Simulation summary

crystal, space group, case, theory, remark, result
TlNa₄I₅, "Immm, No. 71", -, hybrid DFT (HSE06), -, lattice constant a 4.641 Å; lattice constant b 6.716 Å; lattice constant c 23.50 Å; density 4.221 g/cm³; mean distance to the nearest neighbour 3.247 Å; shortest distance between two atoms 3.203 Å
Y₂Ge₃N₄O₃ (100), "P-42₁m, No. 113", slab thickness = 11.7 Å, r²SCAN+D3(BJ), -, ionization energy 5.52 eV
Ru₆Ta₅Zr, "P2/m, No. 10", -, PET-MAD-S 1.6 (machine-learned potential), -, shear modulus (Hill average) 53.88 GPa; Young's modulus (Hill average) 148.1 GPa; Poisson's ratio (Hill average) 0.374; longitudinal speed of sound in a polycrystal 4.403 km/s; transverse speed of sound in a polycrystal 1.973 km/s; elastic Debye temperature 262.8 K
WSe₂, -, two-dimensional (2D) nanosheet, DFT (PBEsol), -, ionization energy 5.14 eV
AlCl₃, "R-3, No. 148", "two-dimensional (2D) nanosheet, 3L", HSE06+D3, -, ionization energy 8.90 eV
CrB-type YSi (001), "Cmcm, No. 63", slab thickness = 17.1 Å, DFT (PBEsol), -, surface energy 1.38 J/m2
Th₂S₂SeH₂, "R-3m, No. 166", "two-dimensional (2D) nanosheet, 1-layer slab", rVV10, -, hole mass (harmonic mean over directions) 0.976 m_e
In4Ga3Sb7, Cm, "Zn substituting for In (site 1 of 4), 1 in 12", DFT (r2SCAN), -, lattice constant a 7.770 Å; lattice constant b 4.488 Å; lattice constant c 25.83 Å; mean distance from the doped site to its 4 nearest neighbours 2.623 Å; change in volume per atom -1.549 %
kesterite ZnCu₂GeS₄, -, "selenium incorporated on the copper sublattice (site 2 of 2), on 1 of 8 sublattice sites", DFT (r2SCAN), doubtful: a label or description may not fit the structure that was computed, mean distance from the doped site to its 4 nearest neighbours 2.479 Å
Mo₂WS₃Se₃, "P3m1, No. 156", "tantalum incorporated on the molybdenum sublattice (next to 3 S and 3 Se), on 1 of 8 sublattice sites", TM, doubtful, calculated widest gap near the Fermi level 0.247 eV
NbFeBa₂O₆, "Fm-3m, No. 225", "tin incorporated on the niobium sublattice, on 1 of 4 sublattice sites", DFT (PBEsol), "not the ground state; doubtful: the moment doesn't fit the electron count, so bands are partly filled on this k-mesh", calculated gap between filled and empty levels 0.000 eV
CuMo, "P4/mmm, No. 123", "niobium incorporated on the molybdenum sublattice, on 1 of 16 sublattice sites", DFT (r2SCAN), -, lattice constant a 2.567 Å; lattice constant c 4.136 Å; mean distance from the doped site to its 12 nearest neighbours 2.711 Å; change in volume per atom 0.532 %
CuSbS₂, "P-1, No. 2", "neutral sulfur vacancy (3-fold site), 32-atom host supercell, chemical potentials taken from the elemental phases", PET-MAD-S 1.6 (machine-learned potential), -, formation energy 2.22 eV
ordered ZrIn₀.₅Al₀.₅ (110), "Pmmm, No. 47", slab thickness = 10.0 Å, PET-OMat-S (machine-learned potential), -, surface energy 1.25 J/m2
GaRu₃Sc₄, "R-3m, No. 166", -, DFT (PBEsol), -, elastic constant C33 226.0 GPa; elastic constant C44 56.30 GPa; Poisson's ratio (Hill average) 0.333; longitudinal speed of sound in a polycrystal 5.457 km/s; transverse speed of sound in a polycrystal 2.729 km/s; elastic Debye temperature 359.1 K
PdPt₄Ru (110), "P4/mmm, No. 123", slab thickness = 3.9 Å, r²SCAN+D3(BJ), doubtful, density of states within about 0.2 eV of the Fermi level 1.275 states/eV per atom
PdPt₂B, "Cmcm, No. 63", -, MACE-MPA-0 (machine-learned potential), -, shear modulus (Hill average) 53.81 GPa; Young's modulus (Hill average) 148.9 GPa; Poisson's ratio (Hill average) 0.384; longitudinal speed of sound in a polycrystal 4.292 km/s; transverse speed of sound in a polycrystal 1.865 km/s; elastic Debye temperature 262.7 K
BaNbP2O8, C2/m, -, r²SCAN+D3(BJ), "doubtful: the average over energy may be far from the value at the Fermi level itself, and can even change the other way", density of states within about 0.4 eV of the Fermi level 0.432 states/eV per atom
ErAu2In, Fm-3m, -, EV93, -, density of states within about 0.2 eV of the Fermi level 2.099 states/eV per atom; mean Fermi velocity 2.135 10⁵ m/s; spin polarisation near the Fermi level -78.37 %; largest spin moment on one atom 2.564 μB
Ni2In3Sn, Pn-3m, -, DFT (r2SCAN), -, volume 19.6 Å³/atom
Hf₅N₄ (100), "I4/m, No. 87", slab thickness = 14.2 Å, r²SCAN+D3(BJ), -, calculated band gap 0.00 eV
BiSO3F, P21/m, "(010) surface, 10.6 Å film", DFT (LDA), doubtful: it includes the strain energy of another functional's geometry, surface energy 0.46 J/m2
NiCuPd₈Fe, "Cm, No. 8", -, hybrid DFT (HSE06), -, calculated band gap 0.00 eV
TiNiCuAl, -, "(110) film, about 8 Å thick", DFT (PBEsol), -, work function 4.37 eV